| Formula | Space group | Case | Theory | Remark | Result |
|---|---|---|---|---|---|
| NbCoTe$_{2}$ | #64 | freestanding sheet, 2 layers thick | rVV10 | - | energy of cleavage 0.51 J m-2 |
| SrNi$_{2}$Al$_{9}$ | #191 | Cu substitutional on Ni, on 1 of 12 sublattice sites | r²SCAN | - | electronic DOS in a window of about ±0.4 eV centered on the Fermi energy 0.333 states/eV per atom |
| IrZn$_{2}$Ge | #194 | - | MACE-MPA-0 (machine-learned potential) | - | V/N 15.8 A^3/atom |
| LiUN$_{2}$ | #141 | (001) facet, thickness t = 13.8 Å | GGA-PBEsol | - | average nearest-neighbor distance 2.180 Å; separation of the film's two opposite outermost atomic planes 10.89 Å; smallest interatomic separation 2.162 Å |
| SrIr$_{2}$Si$_{2}$ | - | (100)-oriented film, roughly 8 angstroms thick, using the ordered phase's crystallographic axes, outermost iridium atoms replaced by cobalt | HISS | - | calculated band gap 0.00 eV |
| Sc5RuAl4 | P4/mmm | (110) surface, 7.0 Å film | r²SCAN | - | electronic DOS in a window of about ±0.2 eV centered on the Fermi energy 0.811 states/eV per atom |
| CoPdNi$_{14}$ | #38 | neutral Ni monovacancy (site 3 of 7), supercell size: 48 atoms | r²SCAN | doubtful | M$_{tot}$ per cell 37.02 μB |
| ZnAl$_{6}$SnN$_{8}$ | #111 | - | r²SCAN+rVV10 | - | calculated maximum gap around the Fermi energy 2.384 eV; calculated electronic gap between occupied and empty levels 2.384 eV |